1. Ta2Ti5 (I4/mmm, #139): PET-OMAD-S (machine-learned potential) Voigt–Reuss–Hill shear modulus 11.39 GPa, VRH Young's modulus 33.06 GPa, elastic modulus C11 115.3 GPa, elastic modulus C12 113.1 GPa, elastic modulus C13 102.7 GPa, elastic modulus C33 143.9 GPa
2. BaPtH2 (R-3m, #166): PET-MAD-S 1.6 (machine-learned potential) Voigt–Reuss–Hill shear modulus 15.49 GPa, VRH Young's modulus 40.61 GPa, elastic modulus C11 74.79 GPa, elastic modulus C12 31.71 GPa, elastic modulus C13 24.59 GPa, elastic modulus C33 36.41 GPa
3. Mg2AgInS4 (I-42m, #121): MACE-MPA-0 (machine-learned potential) Voigt–Reuss–Hill shear modulus 15.56 GPa, VRH Young's modulus 42.48 GPa, elastic modulus C11 60.91 GPa, elastic modulus C12 48.72 GPa, elastic modulus C13 47.08 GPa, elastic modulus C33 65.57 GPa
4. TiCu2Pt (P4mm): MACE-MPA-0 (machine-learned potential) Voigt–Reuss–Hill shear modulus 44.79 GPa, VRH Young's modulus 121.6 GPa, elastic modulus C11 176.8 GPa, elastic modulus C12 108.9 GPa, elastic modulus C13 134.7 GPa, elastic modulus C33 175.7 GPa
5. CaMgPd2Si2 (P-3m1, #164): PET-OMAD-S (machine-learned potential) Voigt–Reuss–Hill shear modulus 46.57 GPa, VRH Young's modulus 118.4 GPa, elastic modulus C11 194.5 GPa, elastic modulus C12 73.62 GPa, elastic modulus C13 39.55 GPa, elastic modulus C33 117.8 GPa
6. In8PAs3Sb4 (R3m, #160): PET-MAD-S 1.6 (machine-learned potential) Voigt–Reuss–Hill shear modulus 22.94 GPa, VRH Young's modulus 59.58 GPa, elastic modulus C11 83.59 GPa, elastic modulus C12 33.42 GPa, elastic modulus C13 29.21 GPa, elastic modulus C33 92.61 GPa
7. Cd6S4SeTe (P3m1, #156): PBEsol Voigt–Reuss–Hill shear modulus 15.50 GPa, VRH Young's modulus 42.49 GPa, elastic modulus C11 76.72 GPa, elastic modulus C12 47.61 GPa, elastic modulus C13 38.96 GPa, elastic modulus C33 87.78 GPa
8. WRuAl2 (Cmcm, #63): PET-MAD-S 1.6 (machine-learned potential) Voigt–Reuss–Hill shear modulus 38.32 GPa, VRH Young's modulus 107.5 GPa, νH 0.402, isotropic aggregate VP 4.913 km s⁻¹, S-wave velocity of the polycrystalline material 1.985 km s⁻¹, θD^el 274.7 K
9. PtPd2Al (I4/mcm, #140): MACE-MPA-0 (machine-learned potential) Voigt–Reuss–Hill shear modulus 53.23 GPa, VRH Young's modulus 144.0 GPa, elastic modulus C11 254.0 GPa, elastic modulus C12 85.74 GPa, elastic modulus C13 138.7 GPa, elastic modulus C33 240.9 GPa
10. Sn2SiGe4C (Cm, #8): PET-MAD-S 1.6 (machine-learned potential) Voigt–Reuss–Hill shear modulus 40.78 GPa, VRH Young's modulus 103.7 GPa, maximum phonon frequency at Γ (simulation cell) 566.0 cm⁻¹, ΔE_mix vs. Cmm2 Sn2Si5C and Cmm2 Sn2Ge5C -18.33 meV per atom, νH 0.272, hardness (Vickers, empirical estimate) 6.158 GPa
11. ScInCdAl (Pmmm, #47): PET-MAD-S 1.6 (machine-learned potential) Voigt–Reuss–Hill shear modulus 38.46 GPa, VRH Young's modulus 97.60 GPa, νH 0.269, isotropic aggregate VP 4.464 km s⁻¹, S-wave velocity of the polycrystalline material 2.510 km s⁻¹, θD^el 304.6 K
12. BaCa3Pd (Pm-3m, #221): PBEsol Voigt–Reuss–Hill shear modulus 12.03 GPa, VRH Young's modulus 31.08 GPa, elastic modulus C11 46.67 GPa, elastic modulus C12 14.08 GPa, elastic modulus C44 9.80 GPa, isotropically averaged Drude plasma energy 2.764 eV
13. TiNb4 (R-3m, #166): MACE-MPA-0 (machine-learned potential) Voigt–Reuss–Hill shear modulus 11.63 GPa, VRH Young's modulus 33.96 GPa, elastic modulus C11 158.8 GPa, elastic modulus C12 129.9 GPa, elastic modulus C13 135.0 GPa, elastic modulus C33 163.7 GPa
14. Pd2AgZn (P4/mmm, #123): MACE-MPA-0 (machine-learned potential) Voigt–Reuss–Hill shear modulus 43.59 GPa, VRH Young's modulus 116.7 GPa, elastic modulus C11 169.7 GPa, elastic modulus C12 80.78 GPa, elastic modulus C13 109.4 GPa, elastic modulus C33 141.2 GPa
15. Al2HF5 (C2, #5): r²SCAN Voigt–Reuss–Hill shear modulus 64.16 GPa, VRH Young's modulus 129.2 GPa, maximum phonon frequency at Γ (simulation cell) 1887 cm⁻¹, ΔE_mix vs. R-3c AlH3 and R-3c AlF3 19.66 meV per atom, νH 0.007, isotropic aggregate VP 6.573 km s⁻¹
16. RbSnAs (P3m1): PET-OMat-S+D3(BJ) (machine-learned potential) Voigt–Reuss–Hill shear modulus 15.10 GPa, VRH Young's modulus 38.13 GPa, elastic modulus C11 52.41 GPa, elastic modulus C12 16.50 GPa, elastic modulus C13 14.80 GPa, elastic modulus C33 44.59 GPa
17. IrAsTe (P213, #198): PBEsol Voigt–Reuss–Hill shear modulus 96.86 GPa, VRH Young's modulus 241.4 GPa, elastic modulus C11 325.1 GPa, elastic modulus C12 74.96 GPa, elastic modulus C44 81.56 GPa
18. Ga4NP2Bi (Pmm2): PET-OMat-S (machine-learned potential) Voigt–Reuss–Hill shear modulus 24.83 GPa, VRH Young's modulus 66.35 GPa, νH 0.336, isotropic aggregate VP 4.236 km s⁻¹, S-wave velocity of the polycrystalline material 2.105 km s⁻¹, θD^el 255.4 K
19. BaSrPd2Ga2Sn4 (Amm2): PET-OMat-S (machine-learned potential) Voigt–Reuss–Hill shear modulus 24.41 GPa, VRH Young's modulus 63.87 GPa, νH 0.308, isotropic aggregate VP 3.586 km s⁻¹, S-wave velocity of the polycrystalline material 1.888 km s⁻¹, θD^el 213.5 K
20. CaAgSb (F-43m): vdW-DF-cx Voigt–Reuss–Hill shear modulus 27.65 GPa, VRH Young's modulus 71.68 GPa, elastic modulus C11 89.30 GPa, elastic modulus C12 43.32 GPa, elastic modulus C44 31.27 GPa
21. ZrSi2C3 (Imm2, #44): PBEsol Voigt–Reuss–Hill shear modulus 58.20 GPa, VRH Young's modulus 158.2 GPa, νH 0.359, isotropic aggregate VP 7.918 km s⁻¹, S-wave velocity of the polycrystalline material 3.715 km s⁻¹
22. Ta5Co (Cmmm, #65): MACE-MPA-0 (machine-learned potential) Voigt–Reuss–Hill shear modulus 54.80 GPa, VRH Young's modulus 150.1 GPa, νH 0.369, isotropic aggregate VP 4.087 km s⁻¹, S-wave velocity of the polycrystalline material 1.861 km s⁻¹, θD^el 243.6 K
23. LaCN2F (Cmcm, #63): PBEsol Voigt–Reuss–Hill shear modulus 40.83 GPa, VRH Young's modulus 108.5 GPa, νH 0.329, isotropic aggregate VP 5.611 km s⁻¹, S-wave velocity of the polycrystalline material 2.832 km s⁻¹
24. ScMnNiPt (F-43m, #216): MACE-MPA-0 (machine-learned potential) Voigt–Reuss–Hill shear modulus 26.16 GPa, VRH Young's modulus 73.85 GPa, elastic modulus C11 146.9 GPa, elastic modulus C12 134.9 GPa, elastic modulus C44 61.41 GPa, νH 0.411
25. Ta5Ni (C2/m, #12): PET-OMat-S (machine-learned potential) Voigt–Reuss–Hill shear modulus 56.54 GPa, VRH Young's modulus 154.8 GPa, νH 0.369, isotropic aggregate VP 4.183 km s⁻¹, S-wave velocity of the polycrystalline material 1.905 km s⁻¹, θD^el 248.1 K
26. ordered HgTe0.25S0.75 (P-43m, #215): PET-OMat-S+D3(BJ) (machine-learned potential) Voigt–Reuss–Hill shear modulus 13.03 GPa, VRH Young's modulus 35.96 GPa, maximum phonon frequency at Γ (simulation cell) 244.0 cm⁻¹, ΔE_mix vs. F-43m HgTe and F-43m HgS 18.85 meV per atom, νH 0.379, isotropic aggregate VP 2.976 km s⁻¹
27. Y2HfO3 (I4/mmm, #139): MACE-MPA-0 (machine-learned potential) Voigt–Reuss–Hill shear modulus 47.92 GPa, VRH Young's modulus 131.6 GPa, elastic modulus C11 235.2 GPa, elastic modulus C12 137.0 GPa, elastic modulus C13 138.3 GPa, elastic modulus C33 264.6 GPa
28. Hg2Zn3S2Se3 (R3m): PET-OMat-S (machine-learned potential) Voigt–Reuss–Hill shear modulus 21.65 GPa, VRH Young's modulus 57.10 GPa, elastic modulus C11 83.44 GPa, elastic modulus C12 36.00 GPa, elastic modulus C13 33.81 GPa, elastic modulus C33 99.49 GPa
29. NaLiAg2HfS4 (P-42m, #111): MACE-MPA-0 (machine-learned potential) Voigt–Reuss–Hill shear modulus 15.49 GPa, VRH Young's modulus 39.43 GPa, maximum phonon frequency at Γ (simulation cell) 382.4 cm⁻¹, ΔE_mix vs. P-43m NaAg3HfS4 and P-43m NaLi3HfS4 -5.932 meV per atom, νH 0.272, isotropic aggregate VP 3.527 km s⁻¹
30. TlIn4Cl2Br3 (C2/m, #12): PBEsol Voigt–Reuss–Hill shear modulus 5.98 GPa, VRH Young's modulus 16.42 GPa, maximum phonon frequency at Γ (simulation cell) 125.7 cm⁻¹, νH 0.372, isotropic aggregate VP 2.449 km s⁻¹, S-wave velocity of the polycrystalline material 1.104 km s⁻¹
31. AgIn2AsS2 (I-4m2, #119): SevenNet-0 (machine-learned potential) Voigt–Reuss–Hill shear modulus 12.51 GPa, VRH Young's modulus 34.41 GPa, elastic modulus C11 71.06 GPa, elastic modulus C12 27.87 GPa, elastic modulus C13 38.16 GPa, elastic modulus C33 62.88 GPa
32. Mg3BN3 (P63/m): PET-OMat-S (machine-learned potential) Voigt–Reuss–Hill shear modulus 85.98 GPa, VRH Young's modulus 211.2 GPa, ΔE relative to P4/mmm -21.85 meV per atom, νH 0.228, isotropic aggregate VP 9.198 km s⁻¹, S-wave velocity of the polycrystalline material 5.459 km s⁻¹